Calculations on a (10-10)-oriented In surface (P6₃/mmc, No. 194) (11.4 Å film) with GGA-PBEsol yield an average nearest-neighbor distance of 3.245 Å, a slab thickness d between the centres of the outermost atoms of 10.32 Å and a shortest interatomic distance d_min of 3.225 Å.

With GGA-PBEsol, we obtain for a (101)-oriented Bi₂O₂Se surface (I4/mmm, No. 139) (3.7 Å film) an average nearest-neighbor distance of 2.283 Å, a slab thickness d between the centres of the outermost atoms of 1.977 Å and a shortest interatomic distance d_min of 2.121 Å.